According to DFT-PBEsol, MgCdSSe (Pmm2) (remark: without LO-TO splitting) has a highest zone-center phonon of 334 cm⁻¹.
According to DFT (LDA), trigonal SiBiTe3 (P-31m) (remark: without LO-TO splitting) has a highest zone-center phonon of 498 cm⁻¹.
At the PET-OMat-S (machine-learned potential) level, trigonal TaTiSiC3 (P3m1) (remark: without LO-TO splitting) shows a highest zone-center phonon of 687 cm⁻¹.
At the DFT (LDA) level, monoclinic H2SO4 (C2/c) (at 1.5 GPa) (remark: without LO-TO splitting) shows a highest zone-center phonon of 2384 cm⁻¹.
According to DFT (LDA), tetragonal Cs2MgI2Cl2 (I4/mmm) (-2.25% uniaxial strain along [100]) (remark: without LO-TO splitting) has a highest zone-center phonon of 234 cm⁻¹.
At the MACE-MPA-0 (machine-learned potential) level, tetragonal ZrHfCN (I-4m2) (remark: without LO-TO splitting) shows a highest zone-center phonon of 594 cm⁻¹.
At the SOGGA level, orthorhombic PtNiGeSi (Pmm2) (at 2.5 GPa) (remark: without LO-TO splitting) shows a highest zone-center phonon of 401 cm⁻¹.
According to DFT-PBEsol, PbTi2SnO6 (Amm2) (+1.2% biaxial strain in the (001) plane) (remark: without LO-TO splitting) has a highest zone-center phonon of 814 cm⁻¹.
According to DFT-PBEsol, Na2CaHfTe4 (P2/m) (-2.4% biaxial strain in the (001) plane, other dimensions held) (remark: without LO-TO splitting) has a highest zone-center phonon of 222 cm⁻¹.
According to MACE-MPA-0 (machine-learned potential), orthorhombic BaCa2O3 (Immm) (remark: without LO-TO splitting) has a highest zone-center phonon of 436 cm⁻¹.
At the MACE-MPA-0 (machine-learned potential) level, tetragonal InSbSe2 (P4/mmm) (remark: without LO-TO splitting) shows a highest zone-center phonon of 115 cm⁻¹.
According to DFT-PBEsol, Mg6Ir2Cu (P-3m1) (remark: without LO-TO splitting) has a highest zone-center phonon of 342 cm⁻¹.
At the SevenNet-l3i5 (machine-learned potential) level, cubic VF3 (Pm-3m) (remark: without LO-TO splitting) shows a highest zone-center phonon of 439 cm⁻¹.
At the DFT-r2SCAN level, tetragonal PtSe (P42/mmc) (remark: without LO-TO splitting) shows a highest zone-center phonon of 286 cm⁻¹.
At the DFT-r2SCAN level, Sr2SnPbSi (Pm) (-2.4% biaxial strain in the (010) plane) (remark: without LO-TO splitting) shows a highest zone-center phonon of 299 cm⁻¹.
According to DFT-r2SCAN, LaSbS2F2 (Pmn21) (+0.75% biaxial strain in the (001) plane) (remark: without LO-TO splitting) has a highest zone-center phonon of 384 cm⁻¹.
At the DFT-PBEsol level, Mo2Al (I4/mmm) (remark: without LO-TO splitting) shows a highest zone-center phonon of 340 cm⁻¹.
According to DFT-HSE06, L12 Pt3In (Pm-3m) (+1.2% uniaxial strain along [001]) (remark: without LO-TO splitting) has a highest zone-center phonon of 185 cm⁻¹.
At the DFT-PBEsol level, orthorhombic Y2IrSi (Amm2) (+1% uniaxial strain along [001]) (remark: without LO-TO splitting) shows a highest zone-center phonon of 331 cm⁻¹.
At the DFT-r2SCAN level, cubic OsPdP (F-43m) (remark: without LO-TO splitting) shows a highest zone-center phonon of 333 cm⁻¹.
At the DFT-PBEsol level, tetragonal RhSn2 (I4/mcm) (+1% biaxial strain in the (001) plane) (remark: without LO-TO splitting) shows a highest zone-center phonon of 235 cm⁻¹.
At the MACE-MPA-0 (machine-learned potential) level, orthorhombic Nb5Ag (Cmmm) (-3% uniaxial strain along [100]) (remark: without LO-TO splitting) shows a highest zone-center phonon of 207 cm⁻¹.
At the GAM level, tetragonal Sb2Al3P5 (I-4m2) (at 3 GPa) (remark: without LO-TO splitting) shows a highest zone-center phonon of 468 cm⁻¹.
According to DFT-PBEsol, MnNi7 (Fm-3m) (remark: without LO-TO splitting) has a highest zone-center phonon of 312 cm⁻¹.